With r2SCAN molecular dynamics, we obtain for the recoil ejection of SiF from the surface of H-terminated Si(100)-(2×1) (initially one H per dimer atom) with 0.8 H atoms per nm² replaced by F (8.685 eV center-of-mass recoil of SiF along the outward normal, with its Si atom 1.51 Å below the highest atom and 3 Si-Si bonds to the substrate, cell area 1.18 nm², T = 0 K, one trajectory) a force on the SiF group directed back towards the surface at 8.8 fs of 3.47 eV/Å, a force on the SiF group directed back towards the surface at 19.3 fs of 4.64 eV/Å, a force on the SiF group directed back towards the surface at 31.3 fs of 2.37 eV/Å, a force on the SiF group directed back towards the surface at 44.8 fs of 0.94 eV/Å, a force on the SiF group directed back towards the surface at 61.3 fs of 1.17 eV/Å and a force on the SiF group directed back towards the surface at 80.8 fs of 1.10 eV/Å.
With r2SCAN molecular dynamics, we obtain for the recoil ejection of SiF from the surface of F-covered α-cristobalite SiO<sub>2</sub>(101) (4.9 F atoms/nm²) (individual trajectory after a 24.24 eV surface-normal kick toward the vacuum on SiF as a whole, linked to the slab by 3 Si–O bonds, its Si located 1.45 Å below the uppermost atom, 1.63 nm² cell at 0 K) a force on the SiF group directed back towards the surface at 61 fs of 1.18 eV/Å, a force on the SiF group directed back towards the surface at 74.42 fs of 0.92 eV/Å and a force on the SiF group directed back towards the surface at 89.19 fs of 0.39 eV/Å.